DFT results

With LDA, we obtain for a (001) slab of NiLaGe2 in Pnma, #62 (film 10.5 angstroms in thickness) a computed band gap of 0.00 eV. With PET-OMat-S (machine-learned potential), we obtain for the point defect Ag_In in In3Pd4 in R-3, #148 (1/12 substitution) a substitution energy of 0.54 eV. Calculations on a (100)-oriented slab of Al8Mo2Nb (~14 Å thick, indexed on the ordered crystal's axes, outermost Al replaced by Cu) with rev-vdW-DF2 yield a density of states within about 0.2 eV of the Fermi level of 0.450 states/eV per atom. With HSE, we obtain for a (010) slab of ZnBeTe2 in Pmc2_1, #26 (film 7.1 angstroms in thickness) a computed smallest direct gap of 2.916 eV. With HSE, we obtain for the neutral point defect Sc_Al (6-fold site) in Al5NiSc3 in P31m, #157 (relative to the pure elements, supercell of 27 atoms) (remark: doubtful: it includes the strain energy of another functional's geometry) a formation energy of 1.40 eV. Calculations on the point defect Ga_Al in Al2Zn4Ca in I4/mmm, #139 (1/8 substitution) with LDA yield a density of states within about 0.4 eV of the Fermi level of 0.389 states/eV per atom. Calculations on the point defect Pt_Pd (site 2 of 3) in ZnPd4Ba2As3 in P-4m2, #115 (1/16 substitution) with HSE (remark: doubtful: the cells may differ in a second way, such as a distortion that only some of them made, so their differences needn't come from the stated change) yield a density of states within about 0.4 eV of the Fermi level of 0.368 states/eV per atom. With GGA-PBEsol, we obtain for a (10-10) slab of PtY2Te in R-3m, #166 (film 10.6 angstroms in thickness) a computed band gap of 0.00 eV.